First-principles data

InZnAs [F-43m] by PBE+D3(BJ) → atomic volume 23.5 Å³/atom
ordered CdGe0.5Si0.5O3 [R3] by SevenNet-0 (machine-learned potential) → lowest zone-centre optic mode frequency (negative when imaginary) 102.4 1/cm
Ba2InTaO6 [P4/mmm] by DFT-PBEsol → bulk modulus B0 151 GPa
grattarolaite (Fe3PO7) [R3m], -2.4% biaxial strain in the (0001) plane by DFT-PBE (remark: not the ground state; doubtful) → directional harmonic mean hole mass ⟨1/mh*⟩⁻¹ 2.481 m_0
ordered Si0.5Ge0.25Sn0.25 [Pm], under biaxial strain of +1.5% in the (010) plane by DFT-PBE → strain energy per atom 4.838 meV/atom, mean in-plane stress σ∥ (positive = tensile) 2.016 GPa
Rb5KCo2O5 [Cm] by PBE+U → total magnetic moment per atom 0.00 μ_B/atom
NaBCl4 [Cmcm] by PET-MAD-S 1.6 (machine-learned potential) → atomic volume 23.9 Å³/atom
ScLi2 [I4/mmm] by DFT-PBEsol → lowest zone-centre optic mode frequency (negative when imaginary) 236.3 1/cm